First-principles data

[LAK on r2SCAN geometries] amorphous In-Ga-Zn oxide (In:Ga:Zn = 1:1:2), H atom (of a hydroxyl; nearest O at 0.981 and 1.95 Å; its O has Ga at 1.88 Å (which has 4 O), Zn at 2.04 Å (4 O)) at interstitial H (charge +1; as a hydroxyl; nearest metals Ga at 2.3 Å, Zn at 2.4 Å, Ga at 2.7 Å, Zn at 2.9 Å and Ga at 3.6 Å) (remark: such values missed their lab check, which had only other elements; a learned potential made the glass): nuclear quadrupole coupling constant C_Q of ²H = 0.246 MHz, ηQ = 0.13
[ωB97X-D3(BJ)] gaseous TiCl4(OH2)⁺, doublet, cation of: aquatetrachlorotitanium: highest chlorine atomic spin population (Hirshfeld) = 0.52, Hirshfeld spin population on the aqua ligand = 0.0
[r2SCAN+rVV10] bare Si(001)-2×1, band of the wag of SiH2 bonded to Ge and Si (mixed with the twist of SiH2 bonded to Ge and Si; one mode per cell) at the reacting site after the step Si2H6(g) → Si2H5* + H* (at the two atoms of one dimer (bare Si and bare Ge)), cell covering 2.4 square nanometres (remark: not checked against measurements; this method's intensities are noisy on Si and Ge, and weak ones by twofold or more; the product may have lower forms): IR intensity per cell from the dynamic dipole normal to the surface = 3.0 km/mol
[transition-state theory on optB88-vdW//r2SCAN+rVV10] amorphous Al2O3 with 7.2 OH per nm², reaction [C6H5S]* + MoCl5 → Cl* + [C6H5S]MoCl4 at a full inhibitor layer of benzenethiol (bound by PhSH + OH* → C6H5S* + H2O; 2.7 per nm²), less one molecule per cell,, 1.11 nm² cell, gas at 10 Pa (remark: not checked against measurements; an unconfirmed saddle; one patch of a glass that a learned potential made; the slab has a lower form; with estimated vibrations): Arrhenius activation energy for reaction from the adsorbed state (400 °C) = 0.68 eV, base-10 logarithm of the unimolecular rate constant from the adsorbed state in s⁻¹ at 400 °C = 8.1, log10 of the reverse rate constant in s⁻¹ at 400 °C = 9.4, log10 of the reactive uptake coefficient at 400 °C = 0.0